the gas-phase protolysis BCl3 + CH3OH → BCl2OCH3 + HCl; ωB97M-V//ωB97X-D3(BJ) (remark: this method missed its lab check on activation energies); activation enthalpy at 298 K (from separated reactants, singlet path) 19.1 kJ/mol
α-quartz SiO2 (P3221, no. 154), B-on-Si substitution neighboring interstitial Li, charge 0, C1 but nearly C2 symmetry, local vibrational mode: the highest of 4, mostly of atoms other than the defect's B, in a phonon gap; HSE06 at r2SCAN's lattice (remark: its lab check passed, but had no case like this); harmonic wavenumber 1047 cm-1
gaseous Ni(tmeda)Cl2, tmeda: tetramethylethylenediamine; PBE0-D3(BJ); Ni-N distance (centre to ligand) 2.087 Å; Ni-Cl distance (centre to ligand) 2.202 Å; intrinsic atomic orbital charge on the central Ni 1.17 e; Bader charge on the central Ni 1.11 e
amorphous InGaZnO4, Ga atom (bonded to 5 O; to 6 O without the defect; 3.49 Å from the defect) at interstitial H (charge -1; as a hydroxyl; nearest metals Ga at 2.5 Å, In at 2.7 Å, In at 2.9 Å, In at 2.9 Å and Zn at 3.0 Å); r2SCAN (remark: such values missed their lab check; a learned potential made the glass; it may ionize in a larger cell; metals trap two of the electrons, and in HSE06 such forms are almost never as stable as charge +1; includes a lasting rearrangement of the glass); quadrupole coupling C_Q of ⁷¹Ga -23.9 MHz; field-gradient asymmetry η 0.78
t-Hf0.5Zr0.5O2:Ga (P42/nmc) with 6.25% Ga on the cation sublattice and 1.56% charge-compensating V_O on the O sublattice, zero external stress, random alloy modelled by one Hf15Zr15Ga2O63 SQS; r2SCAN+rVV10 (remark: not checked against measurements); shortest edge of the pseudocubic cell 5.054 Å; middle edge of the pseudocubic cell 5.055 Å; longest edge of the pseudocubic cell 5.179 Å
transition state for diffusion of C into the stepped Ir(211) surface, 1.4 C/nm², most stable subsurface site at depth ≤ 2.15 Å ↔ most stable site at depth 2.15–4.3 Å; rev-vdW-DF2; largest displacement of a host atom 0.32 Å; strain energy of the host lattice 1.89 eV
gaseous AlMe(NMe3), name: methyl(trimethylamine)aluminium; ωB97M-V//ωB97X-D3(BJ); change in the cation's energy on relaxing from the neutral's geometry -0.37 eV
gas-phase reaction Ta(NtBu)Br3 → Ta(NtBu)Br2 + Br; PBE0-D3(BJ); bond dissociation enthalpy at 298 K 407.6 kJ/mol; reaction entropy at 298 K and 1 bar 150 J/(mol K)
(0001) face of beta-Si3N4 bearing 6.0 NH2 and 6.0 NH species per square nanometre, N atom (in F5H5HfN3W; bonded to W and Hf; accepting an H bond from N) of the adsorbed product of the step Hf-N-H* + WF6 → Hf-N-WF5* + HF (earlier: HfCl4 binds at N-H and loses Cl as HCl, then NH3 replaces the grafted group's Cl with NH2, releasing HCl (three times)), at a coverage of 0.67/nm²; PBEsol ΔSCF on r2SCAN+rVV10 geometries (remark: its lab check passed, but had no case like this; the product may have lower forms); core-level N 1s binding energy (from the vacuum level of the adsorbate-free surface, calibrated to one measured line) 400.59 eV; core-level N 1s binding-energy shift (relative to the substrate's own line) 0.04 eV
amorphous InGaZnO_x (In/Ga/Zn molar ratio 1/3/6), Zn atom (bonded to 4 O at 1.93 to 2.07 Å), defect-free, melt-quenched sample 4; HSE06 on r2SCAN geometries (remark: such values missed their lab check; a learned potential made the glass); quadrupole coupling C_Q of ⁶⁷Zn 16.4 MHz
free-standing HfO2 slab (parent phase: polar orthorhombic Pca21, orientation: (101), cation layers: 8), c-axis polarization, per 36 Å² cell: 2 extra OH⁻ on the positive side, 2 extra H⁺ on the negative side; one-shot HSE06 on r2SCAN+rVV10 orbitals and geometries (remark: not checked against measurements); energy of the crystal that it was cut from relative to the bulk monoclinic (P21/c) phase 71.9 meV per cation
polar orthorhombic (Pca21) Hf0.5Zr0.5O2 with Y on 6.25% of the cation sites and compensating vacancies on 1.56% of the O sites, (111) film at -2% biaxial strain, one quasi-random Hf15Zr15Y2O63 cell, uniform polarization reversal with the polar and spacer layers swapping roles; r2SCAN+rVV10; volume per cation site (at the transition state) 33.34 Å³; calculated band gap (at the transition state) 4.1 eV
the reaction Rh(CH2CHCH2)* + H* → Rh* + CH3CHCH2* on Rh(111); harmonic transition-state theory on optB88-vdW//rev-vdW-DF2 (remark: the same calculation in rev-vdW-DF2 missed its lab check on barriers; the saddle is only one stage's, and another may be higher; DFT didn't follow the whole path); log10 of the forward rate constant in s⁻¹ (200 °C, per site at unit coverages) 4.3; log10 of the forward rate constant in s⁻¹ (300 °C, per site at unit coverages) 5.7; log10 of the forward rate constant in s⁻¹ (400 °C, per site at unit coverages) 6.7; log10 of the backward rate constant in s⁻¹ (300 °C, per site at unit coverages) 10.7
native copper oxide modeled as Cu2O(100) with 5.6 bridging OH nm⁻², full inhibitor layer of (dimethylamino)trimethylsilane (bound by SiMe3(NMe2) + H* → SiC3H9* + C2H7N), 1.43 nm² supercell, coverage of 2.8 molecules/nm²; r2SCAN+rVV10; diameter of the widest opening once the most weakly held molecule is removed 4.7 Å; fraction of the surface covered by the molecules' van der Waals spheres 0.88; diameter of the widest opening 1.2 Å; mean height of the molecules' top atoms above the surface 3.3 Å
SbBr → Sb + Br (gas phase); CCSD(T)//ωB97X-D3(BJ) (remark: not checked against measurements); bond dissociation energy at 0 K 2.47 eV
sinoite (Si2N2O), Zn-on-Si substitution, q = -1, S = 1/2, approximately C1 symmetry; PBEsol on HSE06 geometries; net spin on all the N atoms 0.84 electrons; net spin on all the O atoms 0.09 electrons; net spin on all the Si atoms 0.02 electrons; net spin on all the Zn atoms 0.05 electrons
clean c-TaN(100) with a distorted structure, C atom (bonded to O and Mo; one of 4 alike) of intact adsorbed Mo(CO)6, at a coverage of 0.65/nm²; RPBE ΔSCF on r2SCAN+rVV10 geometries (remark: its lab check passed, but had no case like this; the thin slab distorts; the surface is metastable, as it has a lower form; the slab is probably too thin, so it may be 0.4 eV off); core-level C 1s binding energy (from the Fermi level, calibrated to one measured line) 286.00 eV
SrMg2Pd (Cmcm, no. 63), r2SCAN-relaxed structure, a < c < b; PBEsol + Boltzmann transport with a constant relaxation time (remark: the same calculation in r2SCAN missed its lab check on Hall coefficients for a constant mean free path; a component's sign depends on the scattering that is assumed; so anisotropic that a polycrystal's value can lie far from the mean); ordinary weak-field Hall coefficient at 295 K (negative if electron-like) (field along a) -1.67 ×10⁻¹⁰ m³/C; ordinary weak-field Hall coefficient at 295 K (negative if electron-like) (field along b) 0.804 ×10⁻¹⁰ m³/C; ordinary weak-field Hall coefficient at 295 K (negative if electron-like) (field along c) 1.12 ×10⁻¹⁰ m³/C; ordinary weak-field Hall coefficient at 295 K (negative if electron-like) (averaged over directions) 0.085 ×10⁻¹⁰ m³/C
amorphous In-Ga-Zn oxide (In:Ga:Zn = 1:1:2), Zn atom (neighbours O at 1.87, 1.96, 1.99 and 2.01 Å; nearest metal Zn at 2.90 Å; 2.32 Å from the defect) at an O vacancy (charge +1; the missing O was bonded to 1 In, 1 Ga and 2 Zn; nearest metals In at 1.6 Å, Zn at 2.3 Å, Zn at 2.5 Å, Ga at 2.7 Å and Zn at 3.5 Å); r2SCAN (remark: a learned potential made the glass; this form is never the stable one in HSE06); net s spin on the atom (in its PAW sphere) -0.002 electrons; net p spin on the atom (in its PAW sphere) -0.002 electrons; net d spin on the atom (in its PAW sphere) 0.007 electrons
Cu/TaC/Cu trilayer of fcc Cu(111) and rock-salt TaC(001), the TaC being 4 atomic planes thick, stack listed bottom to top, 9:5:9 surface unit cells, maximum strain 1.3%, twist between close-packed rows of successive crystals 16° then 16°, leads aligned; LAK + Landauer transport (remark: the same calculation in r2SCAN missed its lab check on sharp joins of pure metals; an idealized interface); specific resistance 2.07 fΩ m²; mean electron reflection probability 69.8 %; Landauer conductance per area 0.3368 ×10¹⁵ S/m²
gaseous GeFI3, name: fluorotriiodogermane; ωB97M-V//ωB97X-D3(BJ); I 5p share of the orbital emptied by vertical ionization 100 %; root-mean-square radius of the orbital emptied by vertical ionization 2.4 Å
zincblende Si0.5Ge0.5 (F-43m, no. 216), missing Ge atom neighboring interstitial F, an ordered alloy, charge -2, spin 1/2, about Cs symmetry, nucleus: Ge with 4 Si at 2.40 to 2.43 Å, 4.13 Å from the atom with the most spin, mean of 2 alike; r2SCAN on HSE06 geometries (remark: rough, as it's sensitive to the k-mesh; the isotropic part lacks core polarization); isotropic ⁷³Ge hyperfine coupling a -10.2 MHz; axial ⁷³Ge hyperfine coupling b (A∥ = a + 2b) -1.49 MHz
anatase (TiO2), Al-on-Ti substitution neighboring a missing O atom, charge +2, spin 1/2, about C1 symmetry, nucleus: Ti with 6 O at 1.82 to 2.11 Å, 2.11 Å from the atom with the most spin; PBEsol on HSE06 geometries (remark: the defect's images may have set the spin's place); isotropic ⁴⁷Ti hyperfine coupling a 2.20 MHz; axial ⁴⁷Ti hyperfine coupling b (A∥ = a + 2b) -0.10 MHz; quadrupole coupling eQVzz/h of ⁴⁷Ti 17.7 MHz; net spin on the atom (in its Voronoi cell) -0.018 electrons
HNMe2 adsorbed on bare α-MoO3(010), molecular adsorption, coverage 0.77 nm⁻²; RPBE-D3//r2SCAN+rVV10 (remark: the gap nearly closes, so it's sensitive to the cell and method); adsorption energy (negative if bound) -0.41 eV